Calculated properties

| formula | system | method | remark | log10 of the uptake rate on Co(0001) over that on HfO2 (250 °C) | log10 of the uptake rate on Co(0001) over that on HfO2 (400 °C) |
|---|---|---|---|---|---|
| bare Co(0001) surface relative to amorphous HfO2 with 6.7 OH nm⁻² | initial uptake of MoO2Cl2 after the inhibitor 3-hexyne (100 Pa; a layer with a one-molecule gap in each cell wherever it stays), precursor gas at 10 Pa | transition-state theory on rev-vdW-DF2//r2SCAN+rVV10 (no better than guessing on published processes) | this method missed its lab check on sticking probabilities; first steps on ideal surfaces, not a film's selectivity; one patch of a glass that a learned potential made; this approach missed its lab check on selectivity; uptake on Co(0001) may be too high | 0.0 | -0.5 |